{"formula": "tetragonal Fe2Co5Zn", "sg": "I4/mmm", "xc": "PBEsol+DMFT", "maximum dynamically screened moment of a d shell in the paramagnetic state [μB]": 2.313, "highest instantaneous on-site magnetic moment of the d electrons [μB]": 2.615}
{"formula": "rhombohedral SnSe2", "sg": "R-3m", "case": "using the PtSe2 cell parameters", "xc": "r2SCAN+rVV10", "remark": "doubtful: the gap is so narrow that the bands may be crossed or inverted", "calculated electronic band gap [eV]": 0.1, "expt.": "unstrained SnSe2 (phase not stated): band gap = 1.0 eV (indirect, bulk)"}
{"formula": "Cs4Li3AgTi2Te8", "sg": "C2", "case": "+2% biaxial strain in the (001) plane", "xc": "B3LYP", "calculated smallest valence-to-conduction band gap at the same k-point [eV]": 2.655}
{"formula": "rhombohedral LiSbSe2", "sg": "R-3m", "xc": "vdW-DF3-opt1", "hole effective mass (harmonic mean over directions) [m_e]": 0.704}
{"formula": "tetragonal ScMnGa", "sg": "P4/nmm", "xc": "LDA", "orbital magnetic moment of the most magnetic element [μB]": 0.023, "Poisson's ratio νH in the Hill approximation": 0.357}
{"formula": "monoclinic C2H6Hg", "sg": "P21/c", "case": "at 2 gigapascals", "xc": "rev-vdW-DF2", "conduction-band effective mass [m_e]": 0.83}
{"formula": "monoclinic Sr2LaNbO6", "sg": "C2/m", "xc": "SevenNet-l3i5+D3(BJ) (machine-learned potential)", "cell volume per atom [Å³/atom]": 15}
{"formula": "Ba2PtNi3", "sg": "R-3m", "case": "+1% uniaxial strain along [0001]", "xc": "r2SCAN", "mean density of states in a window of roughly ±0.2 eV centred on EF [states/eV per atom]": 0.473, "strain-induced change in total energy [meV per atom]": 0.460, "longitudinal stress in uniaxial tension (+) or compression (−) [GPa]": 0.715}